First-principles data

Compound; Space group; Case; Functional; Remark; Result
the reaction CH3C(C)C(CH3)CO* → CH2C(C)C(CH3)CO* + H* on Ru(10-15); -; -; harmonic transition-state theory on RPBE//rev-vdW-DF2; -; "log10 of the forward rate constant in s⁻¹ (200 °C) 11.1; log10 of the forward rate constant in s⁻¹ (300 °C) 11.3; log10 of the forward rate constant in s⁻¹ (400 °C) 11.5; log10 of the backward rate constant in s⁻¹ (300 °C, per site at unit coverages) 7.0"
bare Si(100), with buckled dimers (p(2×2)); -; "C atom (bonded to 3 H and N; one of 6 alike) of intact adsorbed SiH(NMe2)3, coverage 0.85 per nm²"; r2SCAN+rVV10; at best metastable, as a reacted form is lower; "shortest bond length C-H 1.09 Å; longest bond length C-H 1.10 Å; bond length C-N 1.46 Å; height above the adsorbate-free surface's top heavy atom 4.8 Å"
gaseous NiCl2(SMe2); -; name: dichloro(dimethyl sulfide)nickel; ωB97M-V//ωB97X-D3(BJ); not checked against measurements; "vertical electron affinity 2.06 eV; adiabatic electron affinity 2.20 eV; anion vertical detachment energy 2.34 eV"
gas-phase reaction Bi(NEtMe)3 + H2O → Bi(NEtMe)2(OH) + HNEtMe; -; -; transition-state theory on CCSD(T)//PBE0-D3(BJ); "not checked against measurements; the barrier from the reactants' complex may be much higher"; "log10 of the rate per molecule in s⁻¹ under 100 Pa of the co-reactant (200 °C) 1.3; log10 of the rate per molecule in s⁻¹ under 100 Pa of the co-reactant (300 °C) 1.5; log10 of the rate per molecule in s⁻¹ under 100 Pa of the co-reactant (400 °C) 1.6"
B-Ta2O5; -; K(Ta) defect, under the most favourable growth conditions for the dopant, Δμ_K = -3.67 eV and Δμ_Ta = -8.07 eV relative to the elemental phases; r2SCAN with HSE06 band edges; "not converged with the cell's size; not checked against measurements"; "formation energy with Fermi level at valence band top (charge +4) 2.71 eV; formation energy with Fermi level at valence band top (charge +3) 4.18 eV; formation energy with Fermi level at valence band top (charge +1) 5.43 eV; formation energy with Fermi level at valence band top (charge 0) 7.15 eV; formation energy with Fermi level at valence band top (charge -1) 8.55 eV; formation energy with Fermi level at valence band top (charge -3) 13.58 eV"
gas-phase ion-pair formation e⁻ + HfCpCl2 → HfCpCl⁺ + Cl⁻ + e⁻; -; -; B2GP-PLYP-D3(BJ)//ωB97X-D3(BJ); not checked against measurements; thermochemical threshold energy at 0 K 8.24 eV
amorphous InGaZnO4 (cooled at 270 K/ps); -; O atom (neighbours Ga at 1.95 Å (which has 5 O), Zn at 1.98 Å (4 O), Zn at 2.10 Å (5 O), In at 2.37 Å (6 O)), defect-free, quenched sample 4, 1 eV broadening, energy scale calibrated to ZnO's measured peak; r2SCAN with half a core hole; "such values missed their lab check; a learned potential made the glass"; "onset of the O K-edge absorption (where the cross-section reaches 0.25 Mb) 532.09 eV; centroid of the O K-edge absorption (over 528 to 548 eV) 538.43 eV; peak energy of the O K-edge absorption (1st of 3 peaks) 533.9 eV; peak energy of the O K-edge absorption (2nd of 3 peaks) 537.0 eV; peak energy of the O K-edge absorption (3rd of 3 peaks) 540.6 eV"
gaseous GeMe(OMe); -; name: methoxo(methyl)germanium; CCSD(T)//ωB97X-D3(BJ); not checked against measurements; "vertical ionization energy 8.68 eV; adiabatic ionization energy 8.31 eV; vertical electron affinity 0.18 eV; adiabatic electron affinity 0.37 eV; anion vertical detachment energy 0.52 eV"
interstitial H in amorphous In-Ga-Zn oxide (In:Ga:Zn = 2:1:1); -; mean over 5 sites with 1 In + 1 Ga around the site, Fermi level at the conduction band minimum, against ½H2; hybrid DFT (HSE06); "a learned potential made the glass; not checked against measurements"; formation energy (charge -1, counting only the hydride at -1) 1.20 eV
one Li atom incorporated in the a-SiC:H network with 42% H; -; EF halfway between the valence and conduction band edges; HSE06 on r2SCAN geometries; "not checked against measurements; the glass is a bond-switching model"; most stable charge state 1 e
the gas-phase reaction TeMePh → TeMe + Ph; -; -; a collision-limit estimate on PBE0-D3(BJ); "not checked against measurements; spin-orbit coupling is treated only roughly"; "log10 of an upper bound on the high-pressure rate constant in s⁻¹ (200 °C) -10.3; log10 of an upper bound on the high-pressure rate constant in s⁻¹ (300 °C) -5.3; log10 of an upper bound on the high-pressure rate constant in s⁻¹ (400 °C) -1.8"
CuAu-I ordered GaInAs2; P-4m2; Ti(Ga) defect, atomically ordered alloy, global-minimum geometry for each charge state q; DD-r2SCAN; not checked against measurements; "relaxation volume (charge +1, Fermi level at the valence band top) 4.9 Å³; relaxation volume (charge +1, Fermi level at the conduction band bottom) 20.9 Å³; slope of the formation energy with tensile biaxial strain in the (001) plane (charge +1, Fermi level at the valence band top) -72 meV/%; slope of the formation energy with tensile strain under uniaxial stress along [100] of the tetragonal cell (charge +1, Fermi level at the valence band top) -35 meV/%"
pristine Co(0001); -; ordered monolayer of the amine C18H39N (R-NH2 → RNH2*, R = octadecyl), molecules packed at 4.76 per nm², 1 to a cell; rev-vdW-DF2; "this kind of calculation missed its lab check; such tilts were far too large"; tilt of the tails from the surface normal 35 degrees
pristine Rh(111); -; "C atom (in C2H5Zn; bonded to 3 H and C) of reacted ZnEt2 (split into C2H5Zn (on Rh) and C2H5 (on Rh)), surface concentration Γ = 1.01 nm⁻²"; r2SCAN ΔSCF on r2SCAN+rVV10 geometries; "not checked against measurements; other products may be lower"; initial-state part of the C 1s shift (relative to C bonded to 3 H and C in gaseous ZnEt2, after adding the adsorbate-free surface's work function) 0.71 eV
wurtzite GaN with Y on 16.7% of the cation sites; -; (0001) film at 0% biaxial strain, one quasi-random Ga40Y8N48 cell, single domain; DFT (LDA); the same calculation in r2SCAN+rVV10 missed its lab check; piezoelectric constant d33,f of a clamped film (along its normal) 5.03 pm/V
amorphous phase of In-Ga-Zn-O with 1:2:1 cation stoichiometry; -; O atom (bonded to 1 In and 3 Ga at 1.92 to 2.26 Å), melt-quench model no. 1, without defects; LAK on r2SCAN geometries; "such values missed their lab check; a learned potential made the glass"; quadrupole coupling C_Q of ¹⁷O 1.95 MHz